At the PBE level, a substitutional P impurity at the Si site (P_Si) (site 5 of 8) in SnGe3Si8 (space group P3m1) (1 in 24) (remark: doubtful: it includes the strain energy of another functional's geometry) shows a ΔE_sub of 0.31 eV. According to PET-OMat-S (machine-learned potential), a substitutional Cu atom (Cu_Au) in face-centered cubic gold (1 in 27) has a ΔE_sub of -0.10 eV. According to PBEsol, In substituting for Sn (site 2 of 2) in HgZn2Sn3P6 (space group P-4m2) (1 in 6) (remark: doubtful: it includes the strain energy of another functional's geometry) has a ΔE_sub of 0.32 eV. At the r2SCAN level, V substituting for Nb (site 1 of 2) in Nb3Sb (space group P42/mmc) (under -2.4% of biaxial strain in the (001) plane, 1 in 24) (remark: doubtful: it includes the strain energy of another functional's geometry) shows a ΔE_sub of 0.03 eV. At the PBE level, a substitutional Fe impurity at the Rh site (Fe_Rh) (4-fold site) in Rh6MgAs4 (space group P-6m2) (1 in 18) (remark: doubtful: it includes the strain energy of another functional's geometry) shows a ΔE_sub of 0.81 eV. According to PBEsol, a substitutional In impurity at the Ge site (In_Ge) in SnCd2GeO6 (space group R3) (1 in 4) has a ΔE_sub of 2.30 eV. According to revPBE, a substitutional As impurity at the Ge site (As_Ge) in zinc-blende SiGe (space group F-43m) (1 in 16) (remark: doubtful: it includes the strain energy of another functional's geometry) has a ΔE_sub of 0.78 eV. At the PBE level, a substitutional Ga impurity at the Si site (Ga_Si) in disilicon dinitride oxide (space group Cmc2_1) (1 in 12) shows a ΔE_sub of 4.09 eV. According to PET-OMAD-S (machine-learned potential), a substitutional Bi impurity at the Pb site (Bi_Pb) in SnPbSSe (space group R3m) (1 in 7) has a ΔE_sub of 0.58 eV. According to r2SCAN, a substitutional Pb impurity at the Al site (Pb_Al) in zinc-blende aluminium phosphide (space group F-43m) (1 in 16) (remark: doubtful: it includes the strain energy of another functional's geometry) has a ΔE_sub of 2.86 eV. According to PET-OMat-S (machine-learned potential), a substitutional Ta impurity at the Zr site (Ta_Zr) in MoZrS4 (space group R3m) (1 in 4) (remark: doubtful: it includes the strain energy of another functional's geometry) has a ΔE_sub of 0.62 eV. According to PBE, a substitutional Al impurity at the Zn site (Al_Zn) (site 2 of 4) in Zn5Mg3O8 (space group Cm) (1 in 10) has a ΔE_sub of -2.52 eV.